Crystal; Space group; Case; Theory; Remark; Result; observed
ordered Zr₀.₅Ti₀.₅SeTe; Pm, No. 6; freestanding sheet, layer count 3; optB86b-vdW; doubtful; vacuum work function 5.19 eV; -
HfTe₂; P3̄m1, No. 164; freestanding sheet, layer count 3; LDA (VWN); -; DOS within ~0.2 eV of EF 0.289 states/eV per atom; -
AlGaNAs; P3m1, No. 156; (112̄0) facet, film thickness 8.8 Å; PBEsol; -; IP 4.61 eV; -
Cu; -; (110) facet, film thickness 13.9 Å; PBE+D3(BJ); -; vacuum work function 4.34 eV; work function 4.7 eV (fcc, (110) face)
SnGeSi; P3m1; Bi substituting for Ge (next to 3 Ge and 1 Sn), 1 in 8; PET-OMat-S (machine-learned potential); -; substitution energy 0.60 eV; -
CoB; Pnma, No. 62; (001) facet, film thickness 5.9 Å; PBE; -; vacuum work function 5.07 eV; -
NbO₂; P6₃/mmc, No. 194; freestanding sheet, layer count 2; LDA; -; DOS within ~0.2 eV of EF 0.723 states/eV per atom; -
ordered InSe₀.₅S₀.₅; P3̄m1, No. 164; freestanding sheet, layer count 4; PBE+D3(BJ); -; electron affinity χ 4.69 eV; -
ZnS; -; thin film exposing the (101̄0) face, around 10 Å in thickness; HSE06@PBE; -; IP 6.84 eV; -
B2 MnV; -; (110) facet, film thickness 4.0 Å; LDA; doubtful; "average nearest-neighbor distance 2.267 Å; film thickness (nucleus to nucleus) 1.902 Å; shortest interatomic distance d_min 2.267 Å"; -
Nb₂Ta₂C₃; Cm, No. 8; -; PBEsol; -; DOS within ~0.4 eV of EF 0.354 states/eV per atom; -
PtBi2; P31m; (10-10) surface, 11.6 Å film; PBE; -; surface formation energy 0.63 J m-2; -
δ-WN; P-6m2; (11-20) surface, 5.7 Å film; r2SCAN; -; surface formation energy 1.83 J m-2; -
ReWS₄; -; freestanding sheet; LDA; -; "lattice parameter a 3.064 Å; b 5.403 Å; average nearest-neighbor distance 2.367 Å; thickness d from the bottommost to the topmost atom 3.287 Å; Re–neighbour distance averaged over the 6 closest atoms 2.373 Å"; -
w-BN; P6₃mc, No. 186; (101̄0) facet, film thickness 8.8 Å; HSEsol; -; IP 7.20 eV; -
Mg₃Ag; P6₃/mmc, No. 194; (0001) facet, film thickness 4.9 Å; PBEsol; -; vacuum work function 3.82 eV; -
ordered Si₀.₅Ge₀.₂₅Sn₀.₂₅; P3m1, No. 156; (112̄0) facet, 4.1 Å slab, dangling bonds saturated with H; LDA; -; electron affinity χ 2.78 eV; -
ordered In₀.₅Ga₀.₅Se; P6̄m2, No. 187; Pb_In, 1 of 8 replaced; revPBE; doubtful: the moment doesn't fit the electron count, so bands are partly filled on this k-mesh; theoretical electronic gap between occupied and empty levels 0.000 eV; -
Ni₄HfAsP; Cmmm, No. 65; -; r2SCAN; -; heat of formation -0.66 eV/atom; -
corundum-type Ga₂O₃; -; (0001) facet, film thickness 9.0 Å; RPBE+D3; -; electron affinity χ 3.96 eV; Ga2O3 (C2/m): electron affinity 4 eV
CrFeTe2; Imm2; -; PBE; -; magnetization M 1.52 μB per atom; -
ordered Hf₀.₂₅Ti₀.₇₅NCl; Cmm2, No. 35; freestanding sheet, 1-layer slab; PBE+D3(BJ); -; heat of formation -1.66 eV/atom; -
CrCuF₄; Cmmm, No. 65; (100) facet, film thickness 6.8 Å; PBEsol; doubtful; electron affinity χ 5.70 eV; -
ordered InP₀.₅Sb₀.₅; P3m1, No. 156; (112̄0) facet, film thickness 8.7 Å; PW91; -; IP 4.87 eV; -